First-principles data

With binary-encounter-Bethe (BEB) theory on G0W0 levels//ωB97X-D3(BJ), we obtain for gaseous SnH2Br2 (name: dibromodihydridotin) (remark: not checked against measurements) a total ionisation cross section σ$_{ion}$ for 12 eV electrons of 0.598 Å², a total ionisation cross section σ$_{ion}$ for 15 eV electrons of 2.95 Å², a total ionisation cross section σ$_{ion}$ for 20 eV electrons of 6.52 Å², a total ionisation cross section σ$_{ion}$ for 30 eV electrons of 10.7 Å², a total ionisation cross section σ$_{ion}$ for 50 eV electrons of 13.2 Å² and a total ionisation cross section σ$_{ion}$ for 70 eV electrons of 13.2 Å². Calculations on gaseous SiCl3(OSiH3) (name: trichloro(siloxy)silane) with binary-encounter-Bethe (BEB) theory on Hartree-Fock orbitals with an ωB97M-V threshold (remark: not checked against measurements) yield a total ionisation cross section σ$_{ion}$ for 12 eV electrons of 0.0664 Å² and a total ionisation cross section σ$_{ion}$ for 15 eV electrons of 1.41 Å². Calculations on gaseous Me2O (name: dimethyl ether) with binary-encounter-Bethe (BEB) theory on G0W0 levels//ωB97X-D3(BJ) (remark: not checked against measurements) yield a total ionisation cross section σ$_{ion}$ for 12 eV electrons of 0.141 Å², a total ionisation cross section σ$_{ion}$ for 15 eV electrons of 0.675 Å², a total ionisation cross section σ$_{ion}$ for 20 eV electrons of 2.23 Å², a total ionisation cross section σ$_{ion}$ for 30 eV electrons of 4.83 Å², a total ionisation cross section σ$_{ion}$ for 50 eV electrons of 7.17 Å² and a total ionisation cross section σ$_{ion}$ for 70 eV electrons of 7.79 Å². Calculations on gaseous NbCl4(NEtMe) (name: tetrachloro(ethylmethylamido)niobium) with binary-encounter-Bethe (BEB) theory on G0W0 levels//ωB97X-D3(BJ) (remark: not checked against measurements) yield a total ionisation cross section σ$_{ion}$ for 12 eV electrons of 0.804 Å², a total ionisation cross section σ$_{ion}$ for 15 eV electrons of 4.40 Å², a total ionisation cross section σ$_{ion}$ for 20 eV electrons of 11.4 Å², a total ionisation cross section σ$_{ion}$ for 30 eV electrons of 20.9 Å², a total ionisation cross section σ$_{ion}$ for 50 eV electrons of 28.2 Å² and a total ionisation cross section σ$_{ion}$ for 70 eV electrons of 29.5 Å². With binary-encounter-Bethe (BEB) theory on G0W0 levels//ωB97X-D3(BJ), we obtain for gaseous MgBr2 (name: magnesium dibromide) (remark: not checked against measurements) a total ionisation cross section σ$_{ion}$ for 12 eV electrons of 0.610 Å², a total ionisation cross section σ$_{ion}$ for 15 eV electrons of 2.94 Å², a total ionisation cross section σ$_{ion}$ for 20 eV electrons of 6.01 Å², a total ionisation cross section σ$_{ion}$ for 30 eV electrons of 9.39 Å², a total ionisation cross section σ$_{ion}$ for 50 eV electrons of 11.3 Å² and a total ionisation cross section σ$_{ion}$ for 70 eV electrons of 11.2 Å².